First-principles data

1. cubic SiC (silicon carbide) (#216), Al_i at the C-terminated core of the 90° Shockley partial, Burgers vector 1/6⟨112⟩, line along ⟨110⟩, glide plane (111), core structure: glide set, with the double-period reconstruction, one defect per 12.3 Å of line: r²SCAN (remark: this method missed its lab check in Si) binding energy to the dislocation (positive if they attract, Fermi level at mid-gap, charge +1 at the core and +3 in the bulk) 2.82 eV, binding energy to the dislocation (positive if they attract, charge +3) 1.70 eV
2. GaAs (F-43m), P on Ga's site at the Ga core of the 90° Shockley partial, Burgers vector 1/6⟨112⟩, line along ⟨110⟩, glide plane (111), core structure: glide set, with the double-period reconstruction, one defect per 16.0 Å of line: r²SCAN (remark: this method missed its lab check in Si; includes the potential of a charged line, which depends on the cell) binding energy to the dislocation (positive if they attract, charge +2) 1.77 eV, binding energy to the dislocation (positive if they attract, charge +1) 1.63 eV
3. cubic Si (silicon) (#227), undissociated screw dislocation with interstitial Be at its core,, Burgers vector 1/2⟨110⟩, line along ⟨110⟩, core structure: glide set, reconstructed with a double period, one defect per 15.4 Å of line: dielectric-dependent r²SCAN hybrid on r²SCAN geometries (remark: the same calculation in r2SCAN missed its lab check; the clean core has a lower form, which was corrected for) binding energy to the dislocation (positive if they attract, Fermi level at mid-gap, charge 0 at the core and +1 in the bulk) 1.02 eV